First-principles data

* hexagonal Ga1 Sb2 Ti3 Zr3 (P-62m, no. 189), hafnium substituting for titanium (HfTi), Hf doping level: 16.7%: DFT-LDA DOS within ~0.4 eV of E_F 0.624 states/eV per atom
* NpSbTe (P4/nmm), neutral Np vacancy, 24-atom cell: DFT-LDA DOS within ~0.4 eV of E_F 2.190 states/eV per atom, spin polarisation of the electronic states near the Fermi level 86.67 %, largest local magnetic moment (spin contribution) 3.479 μ_B
* monoclinic Co4 Ni8 Y1 (C2/m, no. 12): BEEF-vdW DOS within ~0.4 eV of E_F 1.378 states/eV per atom, spin polarisation of the electronic states near the Fermi level -67.95 %, largest local magnetic moment (spin contribution) 1.589 μ_B
* InGa5AlSb7 (P1), middle pair: r2SCAN+D3(BJ) pair interaction energy E_int (negative values indicate attraction) -0.049 eV
* tetragonal Mg1 Rh2 Ta1 (P4/mmm, no. 123), tungsten substituting for tantalum (WTa), substituted fraction x = 1/8: AM05 DOS within ~0.4 eV of E_F 0.561 states/eV per atom
* (100) tetragonal Mg1 O4 S1 surface (I-4, no. 82), 10.4 Å thick film: hybrid DFT (HSE06) calculated min. direct gap 6.662 eV
* Nb8Ni (I4/mmm), (100) surface, 9.6 Å film: r2SCAN+rVV10 DOS within ~0.2 eV of E_F 1.121 states/eV per atom
* BaFe2H6 (P6/mmm), (10-11) surface, 6.2 Å film: hybrid DFT (HSE06) net magnetization 0.60 Bohr magnetons per atom
* hexagonal N2 Si1 Sn1 Ti4 (P-6m2, no. 187), phosphorus substituting for nitrogen (PN), substituted fraction x = 1/8: hybrid DFT (HSE06) DOS within ~0.4 eV of E_F 0.463 states/eV per atom
* HfZrPdS6 (P1): DFT-LDA (remark: doubtful: it includes the strain energy of another functional's geometry) mixing enthalpy with respect to P-1 Zr2PdS6 and P-1 Hf2PdS6 0.920 meV atom⁻¹
* Zr2N2O (Immm), V substituting for Zr, under +3% of biaxial strain in the (100) plane (on the ordered crystal's own axes), 25% V: PBEsol+U total spin magnetic moment of the cell 1 μ_B, largest local magnetic moment (spin contribution) 1.012 μ_B
* hexagonal Mn1 Sb2 Sc3 Zr3 (P-62m, no. 189): r2SCAN+rVV10 DOS within ~0.4 eV of E_F 0.841 states/eV per atom, spin polarisation of the electronic states near the Fermi level 33.83 %, largest local magnetic moment (spin contribution) 3.021 μ_B
* orthorhombic Ge1 Pt1 Si1 Ti2 (Pmc21, no. 26): hybrid DFT (HSE06) K_0 177 GPa
* tetragonal Co1 Fe1 Mn2 Ni1 Pd1 (I4mm, no. 107): DFT (r2SCAN) D_calc 8.378 g/cc, nearest-neighbor distance averaged over all atoms 2.508 Å, length of lattice vector a 4.103 Å, c 18.36 Å, mean nearest-neighbour (NN) distance of nickel for a coordination number of 12 2.640 Å, mean nearest-neighbour (NN) distance of cobalt for a coordination number of 12 2.640 Å
* (10-10) hexagonal Pb1 Se1 surface (P63/mmc, no. 194), 14.6 Å thick film: HSE12+SOC (remark: doubtful: it includes the strain energy of another functional's geometry) E_surf 0.21 J m⁻²
* (10-11) rhombohedral As2 Ba1 Li4 surface (R-3m, no. 166), 11.4 Å thick film: LAK ionization potential (IP) 3.28 eV
* tetragonal Co1 Ga1 Ge1 (P4/nmm, no. 129): DFT-LDA net magnetization 0.14 Bohr magnetons per atom
* (110) tetragonal Cu1 Rh1 Ti1 surface (I4mm, no. 107), 4.4 Å thick film: DFT (PBEsol) DOS within ~0.2 eV of E_F 0.974 states/eV per atom
* tetragonal Al1 Mn2 Ti1 (P4/mmm, no. 123), copper substituting for manganese (CuMn), substituted fraction x = 1/16: DFT (r2SCAN) (remark: doubtful) DOS within ~0.4 eV of E_F 0.603 states/eV per atom, spin polarisation of the electronic states near the Fermi level -24.58 %, total spin magnetic moment of the cell 25.28 μ_B, largest local magnetic moment (spin contribution) 2.805 μ_B
* tetragonal As1 Co1 Nb4 (P4/mcc, no. 124): SevenNet-l3i5 (machine-learned potential) shear modulus (VRH average) 27.83 GPa, E_VRH 79.97 GPa, elastic constant C11 221.1 GPa, elastic constant C12 196.2 GPa, elastic constant C13 191.2 GPa, elastic constant C33 323.0 GPa
* hexagonal Hf2 Sb3 Zr3 (P63/mcm, no. 193), neutral antimony interstitial (Sb_i), cell size N_atoms = 32: DFT (PBEsol) DOS within ~0.4 eV of E_F 0.691 states/eV per atom
* orthorhombic Al1 Ga1 Sb2 (C222, no. 21), neutral vacant aluminum site (VAl) (site 1 of 2), cell size N_atoms = 24: hybrid DFT (HSE06) calculated widest gap in the density of states around E_F 0.820 eV, calculated energy gap between occupied and unoccupied states 0.000 eV
* ScBiRu2O6 (R3), Mg substituting for Sc, 1 in 4: BEEF-vdW (remark: doubtful: it includes the strain energy of another functional's geometry) energy of substitution 2.25 eV
* orthorhombic Pt1 Si1 Y2 (Amm2, no. 38): DFT-LDA DOS within ~0.2 eV of E_F 0.662 states/eV per atom, mean Fermi speed 3.023 10⁵ m/s
* (100) orthorhombic Ag2 Ge1 S2 Te1 surface (Imm2, no. 44), 8.3 Å thick film: DFT (PBEsol) E_surf 0.29 J m⁻²
* (100) orthorhombic As1 S2 Y3 surface (Immm, no. 71), 5.9 Å thick film: r2SCAN+rVV10 work function φ 2.82 eV
* monoclinic As1 Be1 Ge1 P1 (Cc, no. 9), neutral germanium-on-arsenic antisite (GeAs), 40-atom supercell, referenced to the pure elements: DFT (PBEsol) E_form 1.17 eV
* orthorhombic Ge4 Hf2 Mn3 (Fmmm, no. 69): MACE-MPA-0 (machine-learned potential) K_0 127 GPa
* Hf3ZrFe4 (P4/mmm), (110) surface, 4.4 Å film: hybrid DFT (HSE06) work function φ 3.94 eV
* CoCuIn (Cmcm), Fe substituting for Co, 1 in 8: DFT (r2SCAN) DOS within ~0.4 eV of E_F 0.507 states/eV per atom, spin polarisation of the electronic states near the Fermi level 2.59 %, total spin magnetic moment of the cell 1.02 μ_B, largest local magnetic moment (spin contribution) 2.896 μ_B
* HfSiO4 (I41/amd), Na substituting for Hf, 25% Na: TPSS total spin magnetic moment of the cell 3 μ_B, largest local magnetic moment (spin contribution) 0.416 μ_B
* (11-20) trigonal Cu3 P2 Y1 surface (P-3m1, no. 164), 3.9 Å thick film: r2SCAN+rVV10 E_surf 1.25 J m⁻²